Computed values

## BaNi3Li2 [P6/mmm]
PBEsol results
bulk modulus B0: 64 GPa

## Ba2 Hf1 S2 Se2 [I4/mmm]
rVV10+SOC results
bulk modulus B0: 56 GPa

## Al1 Ga1 O3 [R3̄]
r2SCAN results
bulk modulus B0: 246 GPa

## Ga1 N6 Sc4 Y1 [P3̄m1]
PET-OMAD-S (machine-learned potential) results
bulk modulus B0: 195 GPa

## BaCu2TiS3Se [P1]
PET-MAD-S 1.6 (machine-learned potential) results
bulk modulus B0: 46 GPa

## ordered In₀.₂Al₀.₈P₀.₆As₀.₄ [I4̄m2]
PBEsol results
bulk modulus B0: 77 GPa

## Ga2 La1 Pt2 Sr1 [P3̄m1]
PBEsol results
bulk modulus B0: 77 GPa

## Ag1 Hf1 Pd1 Pt1 [I4̄m2]
PBEsol results
bulk modulus B0: 196 GPa

## As1 Ba1 O6 Sb1 [P312]
PBEsol results
bulk modulus B0: 104 GPa

## Au2 Ge1 O3 [Cc]
MACE-MPA-0+D3(BJ) (machine-learned potential) results
bulk modulus B0: 58 GPa

## Ga2 Mg1 Te4 [R3̄m]
HSE06+D3(BJ) results
bulk modulus B0: 36 GPa

## Al1 Br6 Cs2 Na1 [Fm3̄m]
PET-OMat-S (machine-learned potential) results
bulk modulus B0: 16 GPa

## Al2 In3 N1 P4 [Imm2]
PBEsol results
bulk modulus B0: 85 GPa

## Ga2 P2 Sr1 [R3̄m]
PBEsol+D3(BJ) results
bulk modulus B0: 70 GPa

## ordered PbCdSe₀.₅Te₁.₅ [Pm]
PBEsol results
bulk modulus B0: 35 GPa

## As4 Co1 Rh3 [Pm]
PET-OMat-S (machine-learned potential) results
bulk modulus B0: 153 GPa